DFT results

orthorhombic BiTaTi6 [Amm2, orthorhombic] was studied in r2SCAN, where its Ti 3d electron count per atom (filled states) equals 2.9, its occupied Ti 3d band centre relative to EF equals -1.10 eV, its Ta 5d electron count per atom (filled states) equals 4.2, its occupied Ta 5d band centre relative to EF equals -1.32 eV, its Bi 6s electron count per atom (filled states) equals 1.6 and its occupied Bi 6s band centre relative to EF equals -11.98 eV.
rhombohedral chromia (Cr2O3) [R-3c, rhombohedral] was studied in r2SCAN+U, where its Cr 3d electron count per atom (filled states) equals 4.1, its barycentre of the filled part of the Cr 3d band referenced to the valence band edge Ev equals -2.16 eV, its O 2p electron count per atom (filled states) equals 5.0 and its barycentre of the filled part of the O 2p band referenced to the valence band edge Ev equals -3.64 eV.
Within r2SCAN, monoclinic In3Mo4Zr2C3 [C2/c, monoclinic] is found to have a Zr 4d electron count per atom (filled states) of 3.0, an occupied Zr 4d band centre relative to EF of -3.05 eV, a Mo 4d electron count per atom (filled states) of 5.1, an occupied Mo 4d band centre relative to EF of -3.13 eV, an In 5s electron count per atom (filled states) of 1.1 and an occupied In 5s band centre relative to EF of -6.20 eV.
tetragonal Mn2MoNb3 [P4/mmm, tetragonal] was studied in r2SCAN, where its Nb 4d electron count per atom (filled states) equals 4.3, its occupied Nb 4d band centre relative to EF equals -2.31 eV, its Mo 4d electron count per atom (filled states) equals 5.3, its occupied Mo 4d band centre relative to EF equals -2.24 eV, its Mn 3d electron count per atom (filled states) equals 5.7 and its occupied Mn 3d band centre relative to EF equals -2.16 eV.